First-principles data

Ca3Sn2O7 member of the Ruddlesden-Popper homologous series, sp. gr. Cmc21, zero external stress, indexed on the ideal Ruddlesden-Popper cell, b ≥ a / PBEsol on r2SCAN+rVV10 geometries (remark: not checked against measurements) / mean Z*_aa(O) -2.23 e / bb component of the Born effective charge tensor averaged over O sites -2.23 e / ⟨Z*_cc⟩ of O -2.14 e
anatase TiO2 with 1 Be for Ti and 1 O vacancy in 12 formula units, lowest arrangement found, stress-free, space group Cm, the ideal anatase cell's axes a ≤ b / PBEsol on r2SCAN+rVV10 geometries (remark: not checked against measurements) / mean Z*_aa(O) -3.01 e / bb component of the Born effective charge tensor averaged over O sites -2.85 e / ⟨Z*_cc⟩ of O -2.68 e
perovskite-type LaScO3, film orientation: (001), biaxial strain: +1%, SG: P21/m, axes: pseudocubic, a ≤ b / PBEsol on r2SCAN+rVV10 geometries (remark: not checked against measurements) / mean Z*_aa(O) -2.78 e / bb component of the Born effective charge tensor averaged over O sites -2.66 e / ⟨Z*_cc⟩ of O -2.80 e
anatase TiO2 with 2 In for Ti and 1 O vacancy in 8 formula units, lowest arrangement found, stress-free, space group P1, the ideal anatase cell's axes a ≤ b / PBEsol on r2SCAN+rVV10 geometries (remark: not checked against measurements; the anatase cell is probably only metastable; the anatase cell is partly reconstructed) / mean Z*_aa(O) -2.60 e / bb component of the Born effective charge tensor averaged over O sites -2.41 e / ⟨Z*_cc⟩ of O -2.53 e
rutile TiO2 supercell (16 formula units) containing 1 oxygen vacancy and 2 Al substituting for Ti, most stable candidate in the search, (101) layer of P1 symmetry locked in plane to the SnO2 lattice, rutile prototype axes / PBEsol on r2SCAN+rVV10 geometries (remark: not checked against measurements; the rutile cell can't hold a distortion that may lower it; for one orientation of the dopants) / mean Z*_aa(O) -2.47 e / bb component of the Born effective charge tensor averaged over O sites -2.48 e / ⟨Z*_cc⟩ of O -3.26 e
anatase cell of 8 TiO2 units in which aluminum replaces 2 of the titanium atoms and 1 oxygen atom is missing, lowest arrangement found, (101) film at 0% biaxial strain, space group P-1, the ideal anatase cell's axes / PBEsol on r2SCAN+rVV10 geometries (remark: not checked against measurements; the anatase cell is partly reconstructed; for one orientation of the dopants) / mean Z*_aa(O) -2.50 e / bb component of the Born effective charge tensor averaged over O sites -2.43 e / ⟨Z*_cc⟩ of O -2.46 e
Ruddlesden-Popper Sr4Hf3O10, stress-free, space group P21/c, the ideal Ruddlesden-Popper cell's axes a ≤ b / PBEsol on r2SCAN+rVV10 geometries (remark: not checked against measurements; the Ruddlesden-Popper cell can't hold tilts that may lower it) / mean Z*_aa(O) -2.68 e / bb component of the Born effective charge tensor averaged over O sites -2.68 e / ⟨Z*_cc⟩ of O -2.65 e
rutile TiO2 supercell (16 formula units) containing 1 oxygen vacancy and 2 Al substituting for Ti, lowest arrangement found, (101) film strained 50% of the way to the lattice of IrO2, space group Cm, the ideal rutile cell's axes / PBEsol on r2SCAN+rVV10 geometries (remark: not checked against measurements; the rutile cell can't hold a distortion that may lower it; functionals give different space groups; for one orientation of the dopants) / mean Z*_aa(O) -2.77 e / bb component of the Born effective charge tensor averaged over O sites -2.72 e / ⟨Z*_cc⟩ of O -3.44 e